| Compound | System | Functional | Remark | Result |
|---|---|---|---|---|
| amorphous InGaZnO_x (In/Ga/Zn molar ratio 1/1/2) | In atom (bonded to 5 O and 1 H; to 5 O without the defect; 1.85 Å from the defect) at an O vacancy holding two H (charge 0; as two H on metals; the missing O was bonded to 2 In and 2 Zn; nearest metals Zn at 2.1 Å, Zn at 2.2 Å, In at 2.2 Å, In at 2.5 Å and Zn at 3.5 Å) | LAK on r2SCAN geometries | such values missed their lab check, which had only other elements; a learned potential made the glass | quadrupole coupling constant C_Q of ¹¹⁵In -162 MHz |
| amorphous In-Ga-Zn oxide (In:Ga:Zn = 3:1:2) | In atom (bonded to 4 O; 3.66 Å from the defect) at interstitial H (charge -1; as H on metal; nearest metals Zn at 1.7 Å, Ga at 1.8 Å, In at 2.6 Å, Ga at 3.2 Å and Zn at 3.2 Å) | HSE06 on r2SCAN geometries | such values missed their lab check, which had only other elements; a learned potential made the glass; usually not the lowest form at this charge | quadrupole coupling constant C_Q of ¹¹⁵In 124 MHz |
| low-density a-InGaZnO4 (ρ = 5.53 g/cm³) | In atom (bonded to 6 O; 3.02 Å from the defect) at interstitial H (charge -1; as a hydroxyl; nearest metals Zn at 2.3 Å, In at 2.6 Å, Zn at 2.9 Å, In at 2.9 Å and Ga at 2.9 Å) | r²SCAN | such values missed their lab check, which had only other elements; a learned potential made the glass; metals trap two of the electrons, and in HSE06 such forms are almost never as stable as charge +1 | quadrupole coupling constant C_Q of ¹¹⁵In -252 MHz; asymmetry parameter of the nuclear quadrupole interaction 0.49 |
| a-In-Ga-O (cation ratio In:Ga = 1:1) | In atom (bonded to 5 O; to 6 O without the defect; 2.49 Å from the defect) at an O vacancy (charge +2; the missing O was bonded to 3 In and 1 Ga; nearest metals In at 2.2 Å, Ga at 2.3 Å, In at 2.5 Å, In at 2.6 Å and Ga at 3.8 Å) | r²SCAN | such values missed their lab check, which had only other elements; a learned potential made the glass | quadrupole coupling constant C_Q of ¹¹⁵In 331 MHz; asymmetry parameter of the nuclear quadrupole interaction 0.18 |
| amorphous InGaZnO_x (In/Ga/Zn molar ratio 5/1/3) | In atom (bonded to 5 O at 2.11 to 2.22 Å), quenched structure 1, no defects | r²SCAN | such values missed their lab check, which had only other elements; a learned potential made the glass | quadrupole coupling constant C_Q of ¹¹⁵In 180 MHz; asymmetry parameter of the nuclear quadrupole interaction 0.18 |
| amorphous InGaZnO_x (In/Ga/Zn molar ratio 4/2/3) | In atom (bonded to 6 O at 2.05 to 2.48 Å), quenched structure 6, no defects | r²SCAN | such values missed their lab check, which had only other elements; a learned potential made the glass | quadrupole coupling constant C_Q of ¹¹⁵In -259 MHz; asymmetry parameter of the nuclear quadrupole interaction 0.33 |
| amorphous In-Ga-Zn oxide (In:Ga:Zn = 3:1:1) | In atom (bonded to 5 O; 3.94 Å from the defect) at an O vacancy holding one H (charge +1; as H on metal; the missing O was bonded to 2 In and 1 Ga; nearest metals Ga at 1.6 Å, In at 2.2 Å, In at 2.6 Å, In at 3.2 Å and In at 3.6 Å) | HSE06 on r2SCAN geometries | such values missed their lab check, which had only other elements; a learned potential made the glass | quadrupole coupling constant C_Q of ¹¹⁵In 243 MHz |
| amorphous InGaZnO_x (In/Ga/Zn molar ratio 4/1/1) | In atom (bonded to 6 O at 2.10 to 2.33 Å), quenched structure 1, no defects | LAK on r2SCAN geometries | such values missed their lab check, which had only other elements; a learned potential made the glass; the sign means little, as η is near 1 | quadrupole coupling constant C_Q of ¹¹⁵In 161 MHz |
| amorphous InGaZnO_x (In/Ga/Zn molar ratio 2/2/1) | In atom (with a share of the trapped electrons; neighbours O at 2.11, 2.17 and 2.19 Å; nearest metal In at 2.91 Å; 3.69 Å from the defect) at interstitial H (charge -1; as a hydroxyl; nearest metals Zn at 2.5 Å, Ga at 2.5 Å, In at 2.8 Å, Zn at 2.8 Å and In at 3.0 Å) | LAK on r2SCAN geometries | such values missed their lab check, which had only other elements; a learned potential made the glass; metals trap two of the electrons, and in HSE06 such forms are almost never as stable as charge +1 | quadrupole coupling constant C_Q of ¹¹⁵In 271 MHz; asymmetry parameter of the nuclear quadrupole interaction 0.36 |
| a-In-Ga-O (cation ratio In:Ga = 3:1) | In atom (bonded to 6 O at 2.07 to 2.41 Å), quenched structure 4, no defects | LAK on r2SCAN geometries | such values missed their lab check, which had only other elements; a learned potential made the glass | quadrupole coupling constant C_Q of ¹¹⁵In -166 MHz |
| amorphous In-Zn oxide (In:Zn = 1:2) | In atom (with a share of the trapped electrons; neighbours O at 2.17, 2.19, 2.28, 2.28 and 2.41 Å; nearest metal Zn at 2.83 Å; 2.04 Å from the defect) at an O vacancy (charge 0; the missing O was bonded to 2 In and 3 Zn; nearest metals Zn at 2.0 Å, In at 2.0 Å, Zn at 2.1 Å, In at 2.2 Å and Zn at 2.5 Å) | r²SCAN | such values missed their lab check, which had only other elements; a learned potential made the glass; it may ionize in a larger cell | quadrupole coupling constant C_Q of ¹¹⁵In -190 MHz; asymmetry parameter of the nuclear quadrupole interaction 0.83 |
| amorphous In-Zn oxide (In:Zn = 1:3) | In atom (bonded to 6 O; 3.36 Å from the defect) at interstitial H (charge +1; as a hydroxyl; nearest metals Zn at 2.5 Å, Zn at 2.5 Å, Zn at 2.6 Å, Zn at 2.6 Å and Zn at 2.6 Å) | LAK on r2SCAN geometries | such values missed their lab check, which had only other elements; a learned potential made the glass; includes a lasting rearrangement of the glass | quadrupole coupling constant C_Q of ¹¹⁵In -178 MHz |
| amorphous InGaZnO_x (In/Ga/Zn molar ratio 5/1/6) | In atom (bonded to 5 O and 1 H; to 6 O without the defect; 2.00 Å from the defect) at interstitial H (charge -1; as H on metal; nearest metals In at 1.9 Å, In at 2.0 Å, In at 2.2 Å, Zn at 2.9 Å and In at 3.5 Å) | HSE06 on r2SCAN geometries | such values missed their lab check, which had only other elements; a learned potential made the glass; usually not the lowest form at this charge; includes a lasting rearrangement of the glass; the sign means little, as η is near 1 | quadrupole coupling constant C_Q of ¹¹⁵In 220 MHz |
| amorphous In-Zn oxide (In:Zn = 1:1) | In atom (bonded to 5 O; 2.98 Å from the defect) at interstitial H (charge -1; as a hydroxyl; nearest metals Zn at 2.0 Å, In at 2.4 Å, In at 2.7 Å, In at 2.7 Å and In at 3.0 Å) | HSE06 on r2SCAN geometries | such values missed their lab check, which had only other elements; a learned potential made the glass; metals trap two of the electrons, and in HSE06 such forms are almost never as stable as charge +1 | quadrupole coupling constant C_Q of ¹¹⁵In 174 MHz |
| amorphous InGaZnO_x (In/Ga/Zn molar ratio 2/1/1) | In atom (bonded to 5 O at 2.08 to 2.29 Å), quenched structure 3, no defects | r2SCAN with semicore states | such values missed their lab check, which had only other elements; a learned potential made the glass | quadrupole coupling constant C_Q of ¹¹⁵In -242 MHz |
| a-In-Zn-O (cation ratio In:Zn = 5:1) | In atom (bonded to 5 O; to 6 O without the defect; 2.74 Å from the defect) at an O vacancy holding two H (charge 0; as two H on metals; the missing O was bonded to 4 In and 1 Zn; nearest metals Zn at 1.7 Å, In at 2.4 Å, In at 2.6 Å, In at 2.7 Å and In at 2.7 Å) | r²SCAN | such values missed their lab check, which had only other elements; a learned potential made the glass | quadrupole coupling constant C_Q of ¹¹⁵In 242 MHz; asymmetry parameter of the nuclear quadrupole interaction 0.80 |
| amorphous InGaZnO_x (In/Ga/Zn molar ratio 10/1/1) | In atom (bonded to 5 O; 3.89 Å from the defect) at interstitial H (charge +1; as a hydroxyl; nearest metals Ga at 2.4 Å, In at 2.6 Å, In at 2.9 Å, In at 3.1 Å and In at 3.3 Å) | HSE06 on r2SCAN geometries | such values missed their lab check, which had only other elements; a learned potential made the glass; includes a lasting rearrangement of the glass | quadrupole coupling constant C_Q of ¹¹⁵In -164 MHz |
| amorphous InGaZnO_x (In/Ga/Zn molar ratio 2/1/3) | In atom (bonded to 6 O at 2.09 to 2.47 Å), quenched structure 2, no defects | r2SCAN with semicore states | such values missed their lab check, which had only other elements; a learned potential made the glass; the sign means little, as η is near 1 | quadrupole coupling constant C_Q of ¹¹⁵In -245 MHz |
| amorphous In2O3 | In atom (bonded to 5 O at 2.09 to 2.16 Å), quenched structure 3, no defects | HSE06 on r2SCAN geometries | such values missed their lab check, which had only other elements; a learned potential made the glass; the sign means little, as η is near 1 | quadrupole coupling constant C_Q of ¹¹⁵In -199 MHz |
| amorphous In-Ga-Zn oxide (In:Ga:Zn = 3:2:1) | In atom (bonded to 4 O; 2.67 Å from the defect) at interstitial H (charge -1; as H on metal; nearest metals Ga at 1.6 Å, In at 2.5 Å, In at 2.7 Å, Ga at 3.2 Å and Ga at 3.3 Å) | HSE06 on r2SCAN geometries | such values missed their lab check, which had only other elements; a learned potential made the glass; usually not the lowest form at this charge; includes a lasting rearrangement of the glass; the sign means little, as η is near 1 | quadrupole coupling constant C_Q of ¹¹⁵In 221 MHz |
| amorphous InGaZnO_x (In/Ga/Zn molar ratio 2/1/2) | In atom (with a share of the trapped electrons; neighbours O at 2.08, 2.35, 2.35 and 2.48 Å; nearest metal In at 2.87 Å; 2.06 Å from the defect) at an O vacancy holding one H (charge -1; as H on metal; the missing O was bonded to 3 In; nearest metals In at 2.1 Å, In at 2.1 Å, In at 2.2 Å, Ga at 3.3 Å and In at 3.3 Å) | r²SCAN | such values missed their lab check, which had only other elements; a learned potential made the glass; metals trap two of the electrons, and in HSE06 such forms are almost never as stable as charge +1 | quadrupole coupling constant C_Q of ¹¹⁵In -395 MHz; asymmetry parameter of the nuclear quadrupole interaction 0.30 |
| amorphous In-Ga oxide (In:Ga = 2:1) | In atom (bonded to 5 O; 3.14 Å from the defect) at an O vacancy holding one H (charge +1; as H on metal; the missing O was bonded to 2 In and 1 Ga; nearest metals In at 1.9 Å, In at 2.1 Å, Ga at 2.6 Å, Ga at 3.1 Å and Ga at 3.3 Å) | LAK on r2SCAN geometries | such values missed their lab check, which had only other elements; a learned potential made the glass | quadrupole coupling constant C_Q of ¹¹⁵In 309 MHz |